Computed values

Sr<sub>2</sub>V<sub>2</sub>O<sub>7</sub> (strontium pyrovanadate) (C2/m) by PET-MAD-S 1.6+D3(BJ) (machine-learned potential) → B<sub>0</sub> 65 GPa
Zr6CO2 (P-31m) by GGA-PBEsol (remark: without LO-TO splitting) → highest optical phonon frequency at Γ 552 cm⁻¹
LuLaO<sub>2</sub> (R-3m) by r²SCAN → density of states within about 0.2 eV of the Fermi energy 0.185 states/eV per atom, directionally averaged bare plasma frequency 3.225 eV, basal-plane Drude plasma energy ħω_p 3.800 eV, unscreened plasma frequency along c 1.525 eV, direction-averaged resistivity scaling figure of merit (ρ<sub>0λ</sub>) 30.48 10⁻¹⁶ Ω m², ρ<sub>0λ</sub> within the basal plane 22.03 10⁻¹⁶ Ω m²
ScAgZnSn (Pmmm) by HSE → V/N 19.5 Å^3/atom
Ta2HfW5 (P-4m2) by r²SCAN → crystal density 18.00 g cm⁻³, mean nearest-neighbor separation 2.780 Å, unit-cell parameter a 4.548 Å, c 6.509 Å, average of the 8 shortest interatomic distances from the Hf site 2.826 Å
BeAl<sub>2</sub>TeSe<sub>3</sub> (P1) by GGA-PBEsol → mean electronic dielectric constant ε<sub>∞</sub> 6.962, isotropically averaged refractive index n(λ → ∞) 2.639
Sc5AgSe8 (F-43m) by GGA-PBEsol → direction-averaged hole mass m<sub>h</sub> (harmonic mean) 0.612 m_e, G<sub>H</sub> 15.76 GPa, isotropic Young's modulus in the Voigt–Reuss–Hill (VRH) scheme 43.79 GPa, c<sub>11</sub> 79.41 GPa, c<sub>12</sub> 59.22 GPa, c<sub>44</sub> 21.24 GPa
TiCuGa<sub>2</sub> (P4/mmm) by r²SCAN → crystal density 7.306 g cm⁻³, mean nearest-neighbor separation 2.704 Å, unit-cell parameter a 3.901 Å, c 3.746 Å, average of the 12 shortest interatomic distances from the Ti site 2.722 Å